Simulation summary

At the r2SCAN+rVV10 level, CF3COOH adsorbed on the hydrogen-terminated Si0.5Ge0.5(100) surface with a (2×1) dimer reconstruction and a single H on each dimer atom (adsorbed without dissociation, 0.82/nm²) (remark: not checked against measurements; one random arrangement of the alloy; at best metastable, as a reacted form is lower in r2SCAN+rVV10) shows an adsorption energy (negative if bound) of -0.38 eV.
According to r2SCAN+rVV10, polar orthorhombic (Pca21) HfO2 with La on 6.25% of the cation sites, Si on 3.12% of the cation sites and compensating vacancies on 1.56% of the O sites (stress-free, one quasi-random Hf29La2SiO63 cell) (remark: a more distorted form of the stress-free polar phase is lower) has an effective coordination number of La of 6.8, an average bond length of La of 2.383 Å, an effective coordination number of Hf of 6.6, an average bond length of Hf of 2.127 Å, an effective coordination number of Si of 4.8 and an average bond length of Si of 1.752 Å.